First-principles data

Crystal	Case	Functional	Remark	Distance from the La atom to its nearest neighbour, O (charge +1) [Å]	Displacement of the La atom from the lattice site (charge +1) [Å]
tetragonal perovskite BaTiO3	point defect La_Ti	r²SCAN	the perfect host is probably unstable at 0 K	2.23	0.26